crystal & symmetry & system & functional & DOS within ~0.2 eV of E$_F$ [states/eV per atom] \\
\hline
MoS$_2$ (molybdenum disulphide) & - & nanosheet & DFT-PBE & 0.482 \\
TiTaCo$_3$Al$_3$ & Pmm2 & under 3 GPa & DFT (LDA) & 0.912 \\